DFT results

Within r²SCAN, Ti2PbO (P63/mmc, #194) is found to have a bulk modulus of 128 GPa.
CaLu2ZrTe6 (Fdd2, #43) was studied in r²SCAN+rVV10, where its bulk modulus equals 36 GPa.
Within r²SCAN+rVV10, KPtBi (I4/mmm, #139) is found to have a bulk modulus of 27 GPa.
Within r²SCAN+U, Ce7Ni2O16 (I41/amd) is found to have a bulk modulus of 179 GPa.
Within r²SCAN+rVV10, NdAgS2 (R-3m, #166) is found to have a bulk modulus of 70 GPa.
Within r²SCAN, VO2F (Cc, #9) is found to have a bulk modulus of 29 GPa.
La6(NH2)2As5 (P21/c) was studied in r²SCAN+D4, where its bulk modulus equals 38 GPa.
Within r²SCAN+U, Mn8Sb16O33 (P1, #1) is found to have a bulk modulus of 51 GPa.